Task: estimate the DFT-PBEsol result for Mn substituting for Fe (site 2 of 5) in Fe5Co3B8 (Pmm2) (10% Mn).
Answer: near-Fermi-level density of states (DOS, window half-width ≈ 0.4 eV) 0.669 states/eV per atom, spin polarization ratio near the Fermi energy -27.66 %, net spin magnetisation per cell 10.13 Bohr magnetons and max. atomic spin moment m$_s$ 1.720 Bohr magnetons

Task: estimate the TM result for La3AlTl3Sn2 (Cm).
Answer: near-Fermi-level density of states (DOS, window half-width ≈ 0.4 eV) 0.383 states/eV per atom

Task: estimate the r2SCAN+D3(BJ) result for a neutral vacancy on the hafnium sublattice in ordered Hf$_{0.5}$Ti$_{0.5}$Se$_{1.5}$Te$_{0.5}$ (Pm, #6) (24-atom cell) (remark: doubtful: the cell, or its vacuum, may be too small for this result).
Answer: near-Fermi-level density of states (DOS, window half-width ≈ 0.4 eV) 0.314 states/eV per atom

Q: What does hybrid DFT (HSE06) give for silicon-site bismuth (site 3 of 3) in beta′-Mg$_9$Si$_5$ (1 in 10)?
A: The near-Fermi-level density of states (DOS, window half-width ≈ 0.4 eV) is 0.198 states/eV per atom.